LAK + Landauer transport predicts that P solute at the (11-21)[1-100] STGB in hcp Ru (on Ru sites, solute coverage 4.77 atoms/nm²) (remark: the same calculation in r2SCAN missed its lab check on pure metals' clean boundaries; the solute changed the boundary's structure; may not be converged) has an added area-specific resistance vs. the undoped boundary of 0.413 fΩ m², a RA product of 0.811 fΩ m², a mean electron reflection probability of 56.0 % and a ballistic Landauer conductance per unit area of 0.6914 ×10¹⁵ S/m².